Simulation summary

Cu6Sr2As5 (#139) by PET-OMat-S (machine-learned potential) → lowest optical phonon at the zone centre (negative if imaginary) -41.68 cm⁻¹
SrCuMnSe3 (Cmcm) by DFT (PBEsol) → lowest optical phonon at the zone centre (negative if imaginary) 39.68 cm⁻¹
Nb2CSb (#166) by DFT (PBEsol) → lowest optical phonon at the zone centre (negative if imaginary) 91.87 cm⁻¹
La3Ni4Si2 (C2/m) by SevenNet-0 (machine-learned potential) → lowest optical phonon at the zone centre (negative if imaginary) 40.00 cm⁻¹
GaTa4GeC2 (#187) by SevenNet-l3i5 (machine-learned potential) → lowest optical phonon at the zone centre (negative if imaginary) 51.19 cm⁻¹
InFeTi2 (#123) by DFT (PBEsol) → lowest optical phonon at the zone centre (negative if imaginary) 92.90 cm⁻¹
K3WS4 (I-43m) by DFT (PBEsol) → lowest optical phonon at the zone centre (negative if imaginary) 61.29 cm⁻¹
BaCa3Se4 (P4/mmm) by DFT (PBEsol) → lowest optical phonon at the zone centre (negative if imaginary) 45.59 cm⁻¹
Ni3Pt2Co (#156) by PET-OMat-S (machine-learned potential) → lowest optical phonon at the zone centre (negative if imaginary) 47.46 cm⁻¹
Cu6TaTi2 (#191) by EAM (force field) → lowest optical phonon at the zone centre (negative if imaginary) -46.87 cm⁻¹
HgFr2F2Cl2 (#139) by DFT (PBEsol) → lowest optical phonon at the zone centre (negative if imaginary) 31.94 cm⁻¹
Cs2PdH2 (Pnnm) by DFT (PBEsol) → lowest optical phonon at the zone centre (negative if imaginary) 27.34 cm⁻¹
Zr4HfSe10 (#12) by rVV10 → lowest optical phonon at the zone centre (negative if imaginary) 34.24 cm⁻¹
Ni5Pd (#187) by MACE-MPA-0 (machine-learned potential) → lowest optical phonon at the zone centre (negative if imaginary) 63.75 cm⁻¹
Zn2PtTa (#99) by PET-OMat-S (machine-learned potential) → lowest optical phonon at the zone centre (negative if imaginary) 94.33 cm⁻¹
Sn2Pb3S4Se (#107) by DFT (PBEsol) → lowest optical phonon at the zone centre (negative if imaginary) -47.90 cm⁻¹
ZrCrCN (#160) by PET-OMat-S (machine-learned potential) (remark: not the ground state) → lowest optical phonon at the zone centre (negative if imaginary) 150.2 cm⁻¹
InTi8 (#139) by PET-MAD-S 1.6 (machine-learned potential) → lowest optical phonon at the zone centre (negative if imaginary) 129.4 cm⁻¹
AgBS2 (#4) by DFT (PBEsol) → lowest optical phonon at the zone centre (negative if imaginary) 50.92 cm⁻¹
Al3AsSb2 (#186) by DFT (PBEsol) → lowest optical phonon at the zone centre (negative if imaginary) 32.38 cm⁻¹
Cu2GeS2Te (Imm2) by DFT (PBEsol) → lowest optical phonon at the zone centre (negative if imaginary) 66.60 cm⁻¹
InAgBa4 (#123) by DFT (PBEsol) → lowest optical phonon at the zone centre (negative if imaginary) 22.80 cm⁻¹
HfSbS4 (C2/m) by rVV10 → lowest optical phonon at the zone centre (negative if imaginary) 43.39 cm⁻¹
PdHfSi2 (#26) by PET-OMAD-S (machine-learned potential) → lowest optical phonon at the zone centre (negative if imaginary) 51.38 cm⁻¹
CdZn4S2Se3 (Imm2) by DFT (PBEsol) → lowest optical phonon at the zone centre (negative if imaginary) 43.58 cm⁻¹
La6In2N (Fm-3m) by DFT (PBEsol) → lowest optical phonon at the zone centre (negative if imaginary) 25.32 cm⁻¹
AlCo2Ta2 (#127) by SevenNet-0 (machine-learned potential) → lowest optical phonon at the zone centre (negative if imaginary) 53.39 cm⁻¹
ZnNiIrBa (#160) by MACE-MPA-0 (machine-learned potential) → lowest optical phonon at the zone centre (negative if imaginary) 45.58 cm⁻¹
PdY2Se (#166) by SevenNet-l3i5 (machine-learned potential) → lowest optical phonon at the zone centre (negative if imaginary) 77.55 cm⁻¹
Pt6ScMg8 (#148) by DFT (PBEsol) → lowest optical phonon at the zone centre (negative if imaginary) 77.59 cm⁻¹
CuAgAuPd (#99) by EAM (force field) (remark: doubtful: it relaxed to a cell whose proportions differ from the given one's by over 8%) → lowest optical phonon at the zone centre (negative if imaginary) 74.12 cm⁻¹
CdZn2Te3 (Cmc21) by bond-order (force field) → lowest optical phonon at the zone centre (negative if imaginary) 54.02 cm⁻¹